Relaxed structures from a DFT study of a Ge vacancy near the interface of SiO2 on Si0.75Ge0.25(110) strained to Si

They can include metastable forms and reference structures, such as a clean host or a free molecule. Learned potentials proposed many of the starting structures, and made any amorphous part.

A periodic cell (Ge23H6O73Si128, charge +1, net moment 1 μB), relaxed in r2SCAN:
230
Lattice="10.8886 0 0 0 11.5491 0 -0.1192 0.8476 31.2664" pbc="T T T"
Si 1.485 0.329 0.627
Si 7.924 2.165 0.638
Si 1.504 4.097 0.55
Si 7.952 6.087 0.633
Si 2.852 6.042 0.713
Si 1.459 7.905 0.653
Si 2.717 9.888 0.712
Si 6.618 0.22 0.844
Si 2.895 2.205 0.779
Si 6.672 4.14 0.84
Si 6.694 8.043 0.847
Si 8.062 9.94 0.807
Si -0.01 0.305 2.515
Si 9.484 2.208 2.467
Si 0.012 4.124 2.464
Si 9.484 6.027 2.469
Ge 0.006 7.951 2.572
Si 9.527 9.924 2.628
Si 3.976 9.911 2.705
Si 5.344 0.248 2.786
Si 4.042 2.183 2.795
Ge 5.395 4.127 2.82
Si 4.012 6.048 2.767
Ge 5.378 7.996 2.805
Si 8.153 2.2 4.479
Si 1.277 4.161 4.504
Si 8.192 6.044 4.502
Si 1.217 0.273 4.554
Si 6.783 0.288 4.622
Si 1.287 7.942 4.618
Ge 2.629 9.902 4.647
Ge 8.175 9.896 4.614
Ge 2.605 2.195 4.653
Si 6.843 4.135 4.672
Si 2.656 6.046 4.681
Si 6.807 7.942 4.684
Si 10.827 0.242 6.528
Ge 9.451 2.183 6.5
Ge -0.022 4.156 6.51
Si 9.486 6.088 6.476
Si 5.458 0.248 6.562
Ge 4.073 2.202 6.596
Si 5.453 4.146 6.574
Si 4.063 6.043 6.624
Si 5.419 7.965 6.595
Si 10.86 7.971 6.562
Si 4.072 9.897 6.567
Si 9.496 9.875 6.6
Ge 8.112 6.059 8.435
Ge 1.349 0.265 8.466
Si 6.793 0.255 8.495
Si 2.703 2.216 8.534
Si 8.096 2.194 8.486
Si 1.336 4.106 8.5
Si 6.734 4.125 8.518
Si 1.344 7.991 8.49
Si 2.74 9.87 8.509
Si 8.139 9.865 8.529
Si 6.712 7.981 8.556
Ge 2.715 6.043 8.683
Si 9.483 2.173 10.385
Si -0.019 4.071 10.405
Ge 9.54 6.049 10.401
Si 0.051 7.975 10.443
Si 9.537 9.894 10.433
Si -0.022 11.809 10.429
Ge 5.417 11.814 10.443
Si 4.012 2.197 10.467
Ge 5.379 4.139 10.517
Si 5.402 7.969 10.545
Si 4.042 9.872 10.47
Si 3.998 6.099 10.811
Si 8.155 2.172 12.313
Si 1.312 4.075 12.324
Si 2.686 2.176 12.389
Si 6.812 4.082 12.401
Ge 8.141 6.056 12.382
Si 1.343 8.029 12.402
Si 6.782 8.021 12.437
Si 2.732 9.884 12.422
Ge 8.191 9.913 12.385
Si 1.325 11.798 12.36
Si 6.781 11.84 12.395
Ge 4.023 6.117 13.908
Ge 9.534 2.226 14.236
Si 5.389 4.106 14.244
Si 4.062 2.183 14.287
Si 0.035 4.165 14.283
Si 9.538 6.064 14.298
Si 0.012 7.958 14.331
Si 5.416 8.027 14.34
Si 5.428 11.836 14.31
Si 4.048 9.936 14.386
Si 9.509 9.875 14.356
Ge 0.032 11.785 14.359
Si 2.759 6.047 16.02
Si 1.485 4.114 16.128
Ge 8.174 2.215 16.227
Si 6.707 4.133 16.197
Ge 8.082 6.064 16.183
Si 8.075 9.887 16.23
Si 6.767 11.828 16.227
Si 2.794 2.175 16.251
Ge 1.334 7.97 16.331
Si 1.368 11.858 16.338
Si 6.664 8.002 16.362
Si 2.722 9.93 16.363
Si 0.189 4.197 18.038
Si 4.023 6 18.044
Si 9.528 5.952 18.035
Si 9.641 2.344 18.14
Si 9.412 9.955 18.146
Si 4.139 2.189 18.196
Si 5.444 4.131 18.183
Si 10.693 7.973 18.219
Si -0.051 11.819 18.243
Si 5.476 11.798 18.198
Si 5.266 7.948 18.352
Si 4.001 9.991 18.375
O 2.98 5.963 19.315
H 3.218 2.18 19.372
O 8.624 2.792 19.357
O 8.633 5.538 19.359
O 6.393 4.174 19.534
O 0.981 4.293 19.496
O 8.542 10.08 19.543
O 6.475 11.733 19.504
O 0.822 11.591 19.618
O 3.114 10.311 19.735
O 6.053 7.64 19.785
Si 7.964 4.168 19.921
Si 1.911 5.325 20.345
Si 7.443 10.846 20.449
Si 0.3 7.918 20.507
Si 1.759 10.666 20.573
O 1.054 6.548 20.964
O 1.083 9.256 20.977
H 9.861 7.929 21.148
Si 6.093 8.179 21.312
O 6.639 9.703 21.26
O 8.238 4.149 21.484
O 8.106 11.871 21.503
O 2.611 4.541 21.556
O 1.953 11.475 21.942
O 4.616 8.227 21.988
O 6.979 7.211 22.281
O 3.097 2.12 22.529
O 4.994 3.974 22.539
Si 3.393 3.704 22.676
Si 8.724 4.602 22.94
Si 7.724 0.823 22.997
O 6.638 2.01 22.987
O 9.181 6.164 23.008
Si 2.101 1.001 23.142
O 9.971 3.713 23.42
Si 8.092 7.275 23.481
O 0.732 1.71 23.637
Si 6.101 3.404 23.59
Si 4.435 8.349 23.598
O 8.41 8.868 23.647
O 9.059 1.26 23.766
O 7.382 4.366 23.837
O 7.022 11.162 23.771
O 3.199 9.298 23.97
Si 10.223 2.295 24.169
O 2.947 4.077 24.199
O 4.103 6.876 24.201
O 5.815 8.927 24.237
Si 7.225 9.713 24.408
O 2.723 11.803 24.443
O 0.798 10.134 24.831
H 0.361 9.281 24.875
O 5.327 3.256 25.015
O 7.815 6.856 25.043
Si 2.401 10.298 24.966
Si 3.878 3.802 25.511
Si 3.592 6.699 25.733
O 10.124 2.555 25.774
O 1.988 6.957 25.838
O 7.588 9.926 25.969
O 10.276 7.184 26.125
O 9.072 4.901 26.337
O 3.987 5.228 26.278
Si 8.8 6.495 26.283
O 3.219 2.696 26.473
O 2.882 10.041 26.499
H 6.641 12.247 26.491
O 4.351 7.835 26.583
Si 9.466 3.455 26.948
Si 0.796 7.056 26.923
Si 6.764 10.883 27.004
O 5.32 10.238 27.231
Si 4.061 9.262 27.291
O 8.134 2.813 27.626
O 8.119 7.057 27.634
O 1.371 1.326 27.796
Si 2.646 2.305 27.921
O 0.859 5.795 27.908
O 1.019 8.339 27.87
O 10.482 3.599 28.206
O 7.488 10.892 28.451
O 9.869 12.046 28.568
O 2.182 3.658 28.694
O 9.694 9.441 28.721
O 3.751 1.519 28.813
Si 0.795 4.481 28.819
O 7.4 4.968 28.945
O 3.825 8.864 28.852
Si 7.465 3.368 28.994
Si 7.42 6.567 28.998
Si 0.544 12.143 28.969
O 5.939 2.864 29.09
O 5.907 7.145 29.099
Si 0.372 9.2 29.056
O 1.121 10.636 29.144
Si 8.94 10.824 29.102
Si 4.798 2.082 29.906
Si 4.752 7.993 29.862
O 8.315 2.92 30.318
O 8.308 7.01 30.299
O 0.666 1.353 30.4
O 0.558 4.867 30.377
O 0.501 8.513 30.515
O 3.792 6.99 30.706
O 8.861 10.906 30.713
O 5.506 0.917 30.781
H 3.554 10.756 30.849
O 3.985 3.055 30.915
O 5.504 9.019 30.863
H 5.568 5.029 30.999

A periodic cell (Ge23H6O73Si128, charge +1, net moment 1 μB), relaxed in r2SCAN:
230
Lattice="10.8886 0 0 0 11.5491 0 -0.1192 0.8476 31.2664" pbc="T T T"
Si 1.488 0.31 0.632
Si 7.923 2.141 0.637
Si 1.505 4.081 0.556
Si 7.952 6.064 0.649
Si 2.853 6.023 0.689
Si 1.455 7.886 0.652
Si 2.716 9.866 0.716
Si 6.615 0.197 0.841
Si 2.894 2.186 0.783
Si 6.673 4.115 0.84
Si 8.064 9.921 0.808
Si 6.699 8.022 0.857
Si 10.878 0.275 2.516
Si 9.48 2.175 2.465
Si 0.004 4.094 2.462
Si 9.48 6.001 2.482
Ge 0 7.927 2.573
Si 9.52 9.899 2.635
Si 4.019 6.027 2.724
Si 3.975 9.882 2.707
Si 5.339 0.22 2.783
Si 4.041 2.157 2.797
Ge 5.393 4.1 2.815
Ge 5.384 7.974 2.815
Si 8.142 2.16 4.471
Si 1.272 4.128 4.495
Si 8.182 6.014 4.512
Si 1.222 0.237 4.554
Si 6.767 0.256 4.625
Si 2.651 6.016 4.612
Si 1.282 7.914 4.615
Ge 2.629 9.869 4.649
Ge 8.168 9.87 4.622
Ge 2.6 2.163 4.651
Si 6.839 4.097 4.667
Si 6.803 7.917 4.7
Si 10.832 0.201 6.524
Ge 9.45 2.128 6.481
Ge 10.848 4.109 6.495
Si 4.061 6.004 6.519
Si 9.481 6.054 6.482
Si 5.441 0.215 6.572
Ge 4.047 2.163 6.608
Si 5.445 4.1 6.559
Si 5.41 7.934 6.606
Si 10.849 7.942 6.56
Si 9.492 9.848 6.604
Si 4.055 9.864 6.584
Ge 8.104 6.02 8.437
Si 8.111 2.141 8.467
Si 1.301 4.061 8.489
Si 6.763 4.056 8.483
Ge 2.681 5.999 8.485
Si 1.316 7.957 8.497
Si 2.716 9.834 8.53
Si 8.131 9.839 8.532
Ge 1.294 11.761 8.508
Si 6.778 11.766 8.503
Si 2.665 2.165 8.552
Si 6.725 7.96 8.568
Si 9.459 2.142 10.402
Si 10.844 4.044 10.414
Ge 5.407 4.07 10.439
Si 4.066 6.035 10.44
Ge 9.507 6.025 10.426
Si 3.995 2.156 10.473
Si 5.399 7.934 10.533
Si 0.011 7.953 10.461
Si 4.017 9.824 10.498
Si 9.438 9.805 10.498
Si 10.789 11.739 10.489
Ge 5.397 11.77 10.458
Si 8.133 2.142 12.348
Si 2.661 2.138 12.395
Si 1.305 4.06 12.353
Si 6.768 4.069 12.392
Ge 2.677 5.99 12.354
Ge 8.106 6.028 12.425
Si 1.325 7.974 12.443
Si 1.317 11.765 12.376
Si 6.767 11.787 12.418
Ge 8.037 9.76 12.489
Si 2.697 9.864 12.45
Si 6.529 7.826 12.607
Si 4.043 2.114 14.3
Ge 9.542 2.238 14.266
Si 5.464 3.94 14.294
Si 0.053 4.174 14.32
Si 9.537 6.066 14.324
Si 5.433 11.753 14.333
Si -0.01 7.979 14.375
Si 3.997 9.871 14.436
Si 9.469 9.852 14.409
Ge 0.005 11.773 14.368
Si 5.072 7.759 14.66
Si 1.699 4.318 16.03
Si 3.139 6.296 15.954
Ge 8.194 2.195 16.25
Si 6.731 4.126 16.23
Ge 8.083 6.077 16.21
Si 2.812 2.246 16.271
Ge 1.409 8.019 16.324
Si 8.061 9.889 16.28
Si 6.755 11.828 16.264
Si 1.358 11.935 16.34
Si 6.648 8.006 16.435
Si 2.715 10.02 16.41
Si 0.314 4.311 17.942
Si 9.583 6.01 18.018
Si 9.755 2.414 18.088
Si 4.112 6.051 18.112
Si 4.159 2.224 18.23
Si 5.498 4.15 18.226
Si 10.759 8.014 18.212
Si 9.442 9.992 18.166
Si 5.484 11.822 18.242
Si -0.018 11.857 18.252
Si 5.326 7.99 18.432
Si 4.013 10.017 18.421
O 3.026 6 19.341
H 3.223 2.226 19.394
O 8.818 2.892 19.352
O 1.025 4.353 19.446
O 8.732 5.603 19.373
O 6.514 4.168 19.525
O 6.52 11.753 19.519
O 8.594 10.102 19.58
O 0.85 11.626 19.629
O 3.125 10.323 19.783
Si 8.082 4.221 19.923
O 6.129 7.694 19.85
Si 1.939 5.356 20.346
Si 0.313 7.939 20.514
Si 7.492 10.879 20.475
Si 1.762 10.691 20.6
O 1.081 6.575 20.97
O 1.066 9.29 20.999
H 9.866 7.927 21.135
O 6.692 9.753 21.315
Si 6.138 8.234 21.371
O 8.314 4.197 21.491
O 8.15 11.919 21.516
O 2.612 4.544 21.554
O 4.649 8.286 22.018
O 1.953 11.499 21.969
O 7 7.25 22.34
O 3.124 2.136 22.545
O 5.007 4.002 22.534
Si 3.408 3.724 22.679
Si 7.753 0.864 23.01
O 6.663 2.046 22.986
Si 8.76 4.645 22.962
O 9.212 6.208 23.048
Si 2.119 1.027 23.164
O 10 3.759 23.461
Si 8.119 7.31 23.53
Si 6.119 3.439 23.586
Si 4.457 8.391 23.628
O 0.758 1.75 23.656
O 8.436 8.902 23.7
O 9.085 1.305 23.78
O 7.398 4.405 23.827
O 7.057 11.203 23.788
O 3.208 9.324 23.996
Si 10.251 2.332 24.191
O 2.964 4.104 24.201
O 4.131 6.909 24.212
O 5.831 8.98 24.271
Si 7.247 9.759 24.44
O 2.737 11.829 24.466
O 0.805 10.167 24.849
H 0.363 9.318 24.903
O 5.344 3.285 25.011
Si 2.408 10.325 24.99
O 7.823 6.875 25.08
Si 3.895 3.824 25.514
Si 3.611 6.721 25.741
O 10.151 2.569 25.797
O 2.005 6.971 25.841
O 7.603 9.977 26
O 10.292 7.183 26.134
O 4.006 5.249 26.283
Si 8.816 6.5 26.308
O 9.077 4.905 26.352
H 6.635 0.738 26.534
O 3.233 2.715 26.472
O 2.886 10.062 26.522
O 4.364 7.86 26.592
Si 0.814 7.056 26.928
Si 9.475 3.461 26.965
Si 6.765 10.92 27.037
O 5.323 10.265 27.248
Si 4.07 9.283 27.307
O 8.14 2.812 27.63
O 8.147 7.059 27.664
O 1.379 1.329 27.791
Si 2.656 2.308 27.915
O 0.881 5.79 27.904
O 1.027 8.337 27.878
O 10.484 3.605 28.226
O 7.488 10.915 28.484
O 9.877 12.052 28.575
O 2.191 3.654 28.698
O 9.696 9.45 28.715
O 3.759 1.514 28.802
Si 0.807 4.481 28.825
O 7.401 4.96 28.95
O 3.836 8.875 28.863
Si 7.468 3.36 28.999
Si 7.43 6.56 29.014
Si 0.555 12.145 28.967
O 5.943 2.855 29.095
O 5.919 7.145 29.102
Si 0.372 9.202 29.056
O 1.127 10.635 29.141
Si 8.948 10.832 29.114
Si 4.8 2.069 29.905
Si 4.753 7.98 29.862
O 8.319 2.904 30.319
O 8.315 6.992 30.318
O 0.681 1.348 30.401
O 0.564 4.865 30.38
O 0.491 8.513 30.515
O 3.775 6.963 30.666
O 8.883 10.898 30.727
O 5.503 0.899 30.776
O 3.983 3.036 30.917
O 5.49 8.989 30.89
H 3.554 10.735 30.853
H 5.572 5.011 30.997

A periodic cell (Ge23H6O73Si128, charge +2), relaxed in r2SCAN:
230
Lattice="10.8886 0 0 0 11.5491 0 -0.1192 0.8476 31.2664" pbc="T T T"
Si 1.487 0.314 0.624
Si 7.922 2.143 0.635
Si 1.503 4.083 0.552
Si 7.951 6.068 0.644
Si 1.455 7.889 0.644
Si 2.853 6.023 0.688
Si 2.716 9.869 0.708
Si 6.611 0.202 0.84
Si 2.895 2.188 0.78
Si 6.672 4.12 0.836
Si 6.695 8.028 0.85
Si 8.063 9.926 0.802
Si 10.877 0.28 2.511
Si 9.479 2.183 2.462
Si 0.003 4.099 2.459
Si 9.478 6.009 2.48
Ge 0 7.932 2.567
Si 9.519 9.905 2.63
Si 4.019 6.033 2.726
Si 3.972 9.89 2.701
Si 5.336 0.225 2.783
Si 4.04 2.165 2.796
Ge 5.395 4.104 2.812
Ge 5.382 7.978 2.811
Si 1.22 0.248 4.548
Si 8.14 2.17 4.464
Si 1.27 4.138 4.492
Si 8.18 6.022 4.508
Si 6.766 0.267 4.622
Ge 2.6 2.17 4.649
Si 2.649 6.024 4.614
Si 1.281 7.924 4.609
Ge 2.629 9.877 4.645
Ge 8.166 9.877 4.617
Si 6.838 4.108 4.667
Si 6.8 7.928 4.696
Si 10.83 0.213 6.519
Ge 9.447 2.141 6.478
Ge 10.842 4.12 6.489
Si 4.066 6.016 6.52
Si 9.479 6.067 6.48
Si 5.442 0.227 6.57
Ge 4.045 2.174 6.606
Si 5.444 4.109 6.559
Si 5.407 7.949 6.604
Si 10.845 7.954 6.552
Si 4.054 9.881 6.578
Si 9.49 9.862 6.598
Ge 8.097 6.034 8.431
Si 6.778 0.234 8.501
Si 2.665 2.177 8.55
Si 8.112 2.157 8.464
Si 1.298 4.071 8.488
Si 6.762 4.068 8.484
Ge 2.663 6.014 8.48
Si 1.314 7.98 8.489
Si 2.715 9.854 8.525
Si 8.132 9.856 8.526
Ge 1.289 11.778 8.504
Si 6.726 7.98 8.56
Si 9.455 2.157 10.405
Ge 5.407 4.071 10.444
Si 10.832 4.064 10.405
Ge 9.499 6.041 10.421
Si 4.096 6.053 10.426
Si -0.008 7.973 10.437
Si 3.992 2.163 10.47
Si 5.407 7.964 10.527
Si 4.014 9.844 10.491
Si 9.431 9.829 10.496
Ge 5.401 11.784 10.458
Si 10.79 11.759 10.491
Ge 2.566 6.04 12.211
Si 2.67 2.152 12.398
Si 8.132 2.151 12.357
Si 1.295 4.061 12.367
Si 6.772 4.088 12.393
Ge 8.11 6.043 12.427
Si 1.293 8.028 12.439
Si 2.7 9.891 12.446
Si 1.313 11.786 12.382
Si 6.764 11.797 12.421
Ge 8.04 9.777 12.492
Si 6.538 7.843 12.596
Si 4.04 2.113 14.312
Ge 9.542 2.239 14.27
Si 5.52 3.891 14.324
Si 0.046 4.179 14.334
Si 9.534 6.07 14.328
Si 5.435 11.747 14.338
Si -0.021 7.984 14.387
Si 3.991 9.868 14.436
Si 9.463 9.858 14.416
Ge 0.007 11.775 14.378
Si 5.077 7.754 14.636
Si 1.693 4.302 16.042
Si 3.13 6.28 15.959
Ge 8.09 6.07 16.22
Si 2.816 2.236 16.287
Ge 8.203 2.17 16.256
Si 6.75 4.112 16.263
Ge 1.407 8.014 16.328
Si 8.05 9.872 16.284
Si 6.75 11.815 16.271
Si 1.36 11.926 16.348
Si 6.637 7.985 16.434
Si 2.719 10.009 16.417
Si 0.311 4.296 17.959
Si 9.586 6.002 18.032
Si 9.754 2.401 18.099
Si 4.111 6.038 18.119
Si 4.159 2.21 18.249
Si 10.764 8.002 18.222
Si 9.437 9.975 18.171
Si 5.497 4.135 18.252
Si -0.02 11.839 18.258
Si 5.486 11.81 18.254
Si 5.32 7.98 18.44
Si 4.012 10.008 18.432
O 8.803 2.881 19.346
O 3.004 5.99 19.323
H 3.214 2.209 19.405
O 8.724 5.593 19.374
O 6.51 4.162 19.549
O 1.023 4.332 19.457
O 6.532 11.742 19.517
O 8.596 10.084 19.583
O 0.842 11.603 19.633
O 6.13 7.681 19.847
O 3.121 10.316 19.785
Si 8.082 4.211 19.938
Si 1.939 5.341 20.353
Si 0.316 7.926 20.529
Si 7.496 10.866 20.483
Si 1.761 10.68 20.613
O 1.078 6.558 20.975
O 1.073 9.274 21.008
H 9.862 7.917 21.134
O 6.687 9.741 21.309
Si 6.138 8.22 21.374
O 8.341 4.182 21.498
O 2.634 4.537 21.548
O 8.158 11.908 21.516
O 4.647 8.27 22.013
O 1.951 11.496 21.972
O 7.006 7.237 22.335
O 3.131 2.128 22.537
O 5.019 3.992 22.533
Si 3.422 3.713 22.68
Si 7.765 0.857 23.013
O 6.676 2.04 22.985
Si 8.774 4.639 22.973
O 9.219 6.203 23.048
Si 2.129 1.024 23.169
O 10.014 3.756 23.474
Si 8.122 7.302 23.53
Si 6.13 3.43 23.589
Si 4.455 8.382 23.625
O 0.772 1.749 23.665
O 8.436 8.895 23.697
O 9.101 1.297 23.773
O 7.407 4.399 23.828
O 7.066 11.196 23.786
O 3.206 9.315 23.989
Si 10.261 2.325 24.198
O 2.975 4.095 24.199
O 4.132 6.9 24.212
O 5.831 8.975 24.26
Si 7.247 9.75 24.439
O 2.752 11.821 24.464
O 0.809 10.172 24.841
H 0.359 9.327 24.901
O 5.353 3.276 25.012
Si 2.412 10.319 24.986
O 7.823 6.867 25.079
Si 3.904 3.817 25.514
Si 3.615 6.713 25.741
O 10.152 2.557 25.803
O 2.009 6.962 25.844
O 7.596 9.967 26.001
O 10.293 7.175 26.131
O 4.013 5.241 26.283
Si 8.818 6.493 26.306
O 9.076 4.898 26.352
H 6.626 0.73 26.525
O 3.238 2.71 26.472
O 2.887 10.054 26.518
O 4.368 7.853 26.591
Si 0.815 7.053 26.926
Si 9.476 3.455 26.966
Si 6.76 10.915 27.035
Si 4.069 9.275 27.304
O 5.322 10.257 27.26
O 8.14 2.808 27.633
O 8.148 7.056 27.662
O 1.382 1.326 27.789
Si 2.657 2.307 27.913
O 0.881 5.793 27.912
O 1.024 8.339 27.871
O 10.484 3.602 28.228
O 7.487 10.92 28.481
O 9.878 12.053 28.571
O 2.192 3.651 28.699
O 9.693 9.449 28.721
O 3.758 1.514 28.806
Si 0.807 4.479 28.822
O 3.828 8.864 28.862
Si 7.471 3.36 28.999
O 7.409 4.96 28.964
Si 7.432 6.56 29.011
Si 0.556 12.143 28.962
O 5.945 2.859 29.102
O 5.919 7.14 29.105
Si 0.371 9.201 29.051
O 1.126 10.634 29.147
Si 8.947 10.835 29.109
Si 4.799 2.071 29.904
Si 4.751 7.976 29.857
O 8.32 2.901 30.322
O 8.314 7.002 30.318
O 0.68 1.35 30.397
O 0.564 4.861 30.381
O 0.495 8.507 30.511
O 3.779 6.96 30.674
O 8.879 10.908 30.725
O 5.5 0.9 30.78
H 3.558 10.741 30.849
O 3.986 3.039 30.921
O 5.486 8.989 30.886
H 5.566 5.012 30.998

A periodic cell (Ge23H6O73Si128, charge +3, net moment 1 μB), relaxed in r2SCAN:
230
Lattice="10.8886 0 0 0 11.5491 0 -0.1192 0.8476 31.2664" pbc="T T T"
Si 1.491 4.084 0.533
Si 1.477 0.318 0.602
Si 7.924 2.142 0.619
Si 7.949 6.07 0.63
Si 1.444 7.894 0.629
Si 2.854 6.02 0.675
Si 2.716 9.868 0.69
Si 6.596 0.209 0.828
Si 2.897 2.189 0.761
Si 6.661 4.127 0.822
Si 6.682 8.039 0.837
Si 8.066 9.932 0.786
Si 0.003 4.098 2.446
Si -0.01 0.278 2.498
Si 9.47 2.188 2.452
Si 9.468 6.013 2.471
Ge -0.001 7.929 2.557
Si 9.509 9.913 2.62
Si 4.008 6.04 2.718
Si 3.957 9.895 2.689
Si 5.333 0.221 2.776
Si 4.026 2.171 2.784
Ge 5.398 4.098 2.803
Ge 5.384 7.976 2.805
Si 1.211 0.249 4.537
Si 8.138 2.165 4.454
Si 1.261 4.14 4.481
Si 8.179 6.019 4.5
Si 6.757 0.269 4.616
Ge 2.596 2.165 4.644
Si 2.647 6.019 4.611
Si 1.271 7.926 4.601
Ge 2.628 9.87 4.639
Ge 8.164 9.874 4.609
Si 6.829 4.111 4.665
Si 6.793 7.929 4.694
Si 10.827 0.206 6.511
Ge 9.44 2.142 6.47
Ge 10.841 4.114 6.484
Si 4.059 6.016 6.519
Si 9.473 6.064 6.473
Si 10.841 7.948 6.547
Si 5.437 0.224 6.564
Ge 4.037 2.173 6.601
Si 5.438 4.104 6.558
Si 5.403 7.945 6.6
Si 4.048 9.879 6.574
Si 9.484 9.861 6.592
Ge 8.095 6.028 8.426
Si 6.771 0.231 8.495
Si 2.659 2.171 8.544
Si 8.108 2.151 8.461
Si 1.291 4.067 8.484
Si 6.755 4.066 8.483
Ge 2.656 6.01 8.479
Si 1.307 7.978 8.485
Si 2.709 9.85 8.518
Si 8.127 9.852 8.521
Ge 1.282 11.775 8.498
Si 6.722 7.976 8.555
Si 9.45 2.148 10.399
Ge 5.401 4.061 10.446
Si 10.825 4.058 10.401
Si 4.099 6.049 10.42
Ge 9.491 6.037 10.417
Si -0.019 7.971 10.43
Si 3.986 2.155 10.465
Si 5.405 7.963 10.522
Si 4.008 9.841 10.484
Si 9.424 9.829 10.492
Ge 5.397 11.777 10.454
Si 10.789 11.754 10.485
Ge 2.506 6.045 12.149
Si 2.668 2.148 12.394
Si 8.131 2.142 12.352
Si 1.279 4.044 12.368
Si 6.774 4.08 12.391
Ge 8.103 6.039 12.422
Si 1.273 8.044 12.437
Si 2.697 9.894 12.44
Si 1.307 11.784 12.38
Si 6.759 11.793 12.418
Ge 8.038 9.775 12.488
Si 6.537 7.845 12.59
Si 4.027 2.109 14.317
Ge 9.536 2.23 14.267
Si 5.551 3.845 14.338
Si 0.034 4.173 14.336
Si 9.526 6.065 14.324
Si 5.431 11.747 14.336
Si -0.033 7.981 14.388
Si 3.983 9.871 14.433
Si 9.457 9.857 14.415
Ge 0.004 11.77 14.377
Si 5.088 7.769 14.621
Si 1.679 4.293 16.045
Si 3.111 6.268 15.957
Ge 8.088 6.072 16.217
Si 2.808 2.232 16.294
Ge 8.2 2.162 16.254
Si 6.752 4.111 16.281
Ge 1.4 8.012 16.325
Si 8.044 9.872 16.283
Si 6.74 11.812 16.272
Si 1.353 11.922 16.349
Si 6.631 7.984 16.432
Si 2.714 10.006 16.415
Si 0.301 4.297 17.966
Si 9.58 6.005 18.033
Si 9.744 2.402 18.102
Si 4.106 6.038 18.116
Si 10.762 8.003 18.224
Si 9.432 9.974 18.172
Si 4.15 2.209 18.256
Si 5.488 4.133 18.265
Si -0.028 11.839 18.259
Si 5.478 11.81 18.257
Si 5.313 7.982 18.438
Si 4.004 10.007 18.432
O 8.781 2.883 19.335
O 2.991 5.991 19.31
H 3.201 2.208 19.408
O 8.707 5.596 19.365
O 1.014 4.336 19.46
O 6.532 11.744 19.51
O 6.496 4.168 19.563
O 8.588 10.08 19.58
O 0.837 11.608 19.631
O 6.125 7.683 19.84
O 3.107 10.31 19.778
Si 8.072 4.216 19.941
Si 1.935 5.346 20.353
Si 0.311 7.931 20.535
Si 7.492 10.867 20.482
Si 1.753 10.684 20.614
O 1.078 6.565 20.974
O 1.058 9.283 21.012
H 9.852 7.914 21.127
O 6.679 9.744 21.304
Si 6.131 8.222 21.37
O 8.355 4.185 21.494
O 2.638 4.542 21.541
O 8.158 11.909 21.509
O 4.639 8.271 22.003
O 1.954 11.505 21.966
O 7.001 7.24 22.328
O 3.138 2.135 22.532
O 5.024 4.002 22.528
Si 3.427 3.72 22.675
Si 7.767 0.865 23.005
O 6.679 2.049 22.973
Si 8.779 4.647 22.971
O 9.219 6.213 23.043
Si 2.134 1.033 23.165
O 10.022 3.769 23.475
Si 8.116 7.308 23.523
Si 6.134 3.438 23.582
Si 4.448 8.387 23.616
O 0.778 1.759 23.658
O 8.429 8.901 23.691
O 9.105 1.308 23.758
O 7.412 4.405 23.822
O 7.068 11.207 23.784
O 3.194 9.315 23.979
Si 10.266 2.332 24.188
O 2.978 4.103 24.193
O 4.134 6.905 24.205
O 5.822 8.987 24.247
Si 7.24 9.759 24.431
O 2.755 11.826 24.458
O 0.801 10.185 24.832
H 0.352 9.337 24.852
O 5.357 3.283 25.006
Si 2.404 10.324 24.973
O 7.816 6.872 25.071
Si 3.908 3.825 25.505
Si 3.616 6.717 25.733
O 10.152 2.558 25.796
O 2.009 6.965 25.835
O 7.581 9.969 25.996
O 10.29 7.178 26.119
O 9.073 4.903 26.345
O 4.016 5.248 26.279
Si 8.815 6.497 26.292
H 6.616 0.739 26.52
O 3.242 2.718 26.465
O 2.876 10.057 26.508
O 4.366 7.859 26.587
Si 0.812 7.055 26.911
Si 9.474 3.458 26.951
Si 6.748 10.921 27.025
Si 4.059 9.282 27.292
O 5.309 10.268 27.263
O 8.137 2.815 27.622
O 8.148 7.059 27.653
O 1.383 1.326 27.776
Si 2.655 2.311 27.899
O 0.877 5.796 27.902
O 1.016 8.34 27.862
O 10.479 3.602 28.219
O 7.477 10.925 28.474
O 9.874 12.055 28.552
O 2.186 3.649 28.696
O 9.684 9.451 28.723
O 3.752 1.516 28.799
Si 0.802 4.48 28.804
O 3.815 8.869 28.853
Si 0.551 12.143 28.941
Si 7.471 3.367 28.986
O 7.407 4.967 28.973
Si 7.428 6.568 28.996
Si 0.364 9.201 29.037
O 5.948 2.861 29.098
O 5.914 7.144 29.096
O 1.118 10.634 29.144
Si 8.94 10.842 29.091
Si 4.743 7.981 29.837
Si 4.797 2.073 29.888
O 8.321 2.908 30.313
O 8.304 7.02 30.309
O 0.671 1.349 30.383
O 0.555 4.861 30.368
O 0.491 8.503 30.499
O 3.775 6.966 30.666
O 8.873 10.932 30.711
O 5.491 0.899 30.771
H 3.56 10.752 30.833
O 3.992 3.043 30.913
O 5.477 8.99 30.877
H 5.553 5.006 30.986
